First-principles data

Ho2Se3 (Fddd), at T = 300 K
functional: r²SCAN+rVV10
lattice thermal conductivity within one 100 nm grain (a): 1.7 W/(m K)
lattice thermal conductivity within one 100 nm grain (b): 1.6 W/(m K)
lattice thermal conductivity within one 100 nm grain (c): 1.6 W/(m K)

Sc4BCl6 (Pbam), at T = 600 K
functional: r²SCAN
remark: metallic, and in good metals electrons carry most of the heat; the lattice part leaves out scattering by electrons, so may be too high
lattice thermal conductivity within one 100 nm grain (a): 0.84 W/(m K)
lattice thermal conductivity within one 100 nm grain (b): 0.88 W/(m K)
lattice thermal conductivity within one 100 nm grain (c): 4.0 W/(m K)